Simulation summary

α-quartz SiO2(10-10) with 7.6 vicinal silanols per nm², after adsorbing 0.8 HCl per nm², removal of one surface atom as H2O(g), 1.31 nm² surface cell
functional: rev-vdW-DF2//r²SCAN+rVV10
remark: not checked against measurements; an upper bound
E_removal (easiest site found, any ligands from the surface): 0.88 eV

ordered Hf0.5Zr0.5O2 (Pc, monoclinic), (C_{O} + Al_{Hf}) complex, polar orthorhombic phase, Hf and Zr in alternate (001) planes, charge +3, at a 3-fold site of O, C1 symmetry, local vibrational mode: the 3rd highest of 3
functional: HSE06 at r²SCAN's lattice
remark: its lab check passed, but had no case like this; may lie within the host's longitudinal optical band
harmonic wavenumber: 824 cm-1

6-atom Ru cluster on β-Si3N4(10-10) with 4.5 NH2 and 4.5 NH per nm², best structure from the search, no reaction with the substrate
functional: PBEsol
remark: the same calculation in r2SCAN+rVV10 missed its lab check; the flat form isn't level
E_form per atom (vs. bulk metal): 2.76 eV
binding energy per atom relative to free atoms (positive = bound): 5.01 eV

ferroelectric orthorhombic HfO2, (H_{i} + Y_{Hf}) complex, charge -1, spin 1/2, about C1 symmetry, nucleus: O with 2 Hf at 2.01 to 2.04 Å and 1 Y at 2.29 Å, 2.37 Å from the atom with the most spin
functional: r²SCAN on HSE06 geometries
remark: this charge is never the stable one; the electron may be partly the host's own
nuclear quadrupole coupling constant of ¹⁷O: 0.97 MHz
net spin within the atom's Voronoi cell: 0.040 electrons

wurtzite AlN (P63mc), C on N's site next to Zr on Al's site, charge +1, spin 1/2, about C3v symmetry, nucleus: Al with 3 N at 1.87 to 1.89 Å and 1 C at 1.97 Å, 1.97 Å from the atom with the most spin, mean of 3 alike
functional: r²SCAN on HSE06 geometries
remark: the isotropic part lacks core polarization
²⁷Al Fermi contact coupling A_iso: -24.5 MHz
²⁷Al dipolar hyperfine coupling b (A∥ = a_iso + 2b): 1.37 MHz

pristine (0001) facet of α-phase Al2O3, F atom (in F4W; bonded to W, and to Al of the surface; one of 2 alike) of the adsorbed product of the step WF5* → WF4* + F* (earlier: WF6 dissociates at its bond to F), adsorbed at an areal density of 0.73/nm²
functional: r²SCAN+rVV10
remark: the product may have lower forms
d_F-W: 2.11 Å
adsorbate–surface F–Al bond length: 1.79 Å
z − z(top heavy atom of the adsorbate-free surface): 1.9 Å

surface reaction SiCl2SiCl3(a) → SiCl3(a) + SiCl2(a) on NiSi(010) terminated by both Ni and Si atoms (cell with b < a < c)
functional: harmonic transition-state theory on RPBE//rev-vdW-DF2
remark: the saddle has no imaginary mode on a rigid slab
log₁₀ of the forward rate constant kf (s⁻¹) at 200 °C: 7.6
log₁₀ of the forward rate constant kf (s⁻¹) at 300 °C: 8.5
log₁₀ of the forward rate constant kf (s⁻¹) at 400 °C: 9.1
log10 of the site-normalized backward rate constant in s⁻¹ at unit coverages, 300 °C: -0.9

single H atom adsorbed on Rh(100)
functional: transition-state theory on RPBE with r²SCAN+rVV10's prefactor
remark: the same calculation in r2SCAN+rVV10 missed its lab check on barriers; only a scale, as the barrier is under 3 kT
rate constant k_hop(25 °C) per path, easiest direction: 5.7e+12 s⁻¹
rate constant k_hop(100 °C) per path, easiest direction: 6.5e+12 s⁻¹
rate constant k_hop(250 °C) per path, easiest direction: 7.8e+12 s⁻¹
rate constant k_hop(400 °C) per path, easiest direction: 9e+12 s⁻¹